HSE06 on r2SCAN geometries gives indium arsenide [#216] (in uniaxial strain normal to (110), lateral lattice held) (remark: not checked against measurements) a σ_ideal (uniaxial strain, est. at r2SCAN ε_peak) of 11.4 GPa. HSE06 on r2SCAN geometries predicts that CdTe [F-43m] (in uniaxial strain normal to (100), lateral lattice held) (remark: not checked against measurements; in r2SCAN an instability sets in before the peak) has a σ_ideal (uniaxial strain, est. at r2SCAN ε_peak) of 12.0 GPa.